First-principles data

| crystal | space group | system | method | theoretical band-gap energy [eV] | expt. |
|---|---|---|---|---|---|
| alpha-CuN$_{3}$ | - | single point on the r2SCAN geometry | TASK | 1.68 | band gap 4.17 eV |
| orthorhombic FeLiPO$_{4}$ | #62 | geometry optimized at the r²SCAN+U level | CAM-B3LYP | 7.66 | - |